| Formula | Symmetry | Theory | DOS near E_F (about ±0.4 eV) [states/eV per atom] |
|---|---|---|---|
| zirconium vanadium indium carbide Zr3VIn2C2 | P3m1, trigonal | DFT-PBEsol | 0.446 |